First-principles data

Crystal	Case	Functional	Remark	Transition level above valence band of 4H-SiC (0/-1) [eV]
interstitial H near the interface of nitrided SiO2 on 4H-SiC(11-20)	0.2 Å into the 4H-SiC from interface 1, bonded to 1 N at charge +1, bonded to 1 Si at charge -1	TASK	one site in one model; a metastable level in HSE06; the same calculation in HSE06 missed its lab check	0.66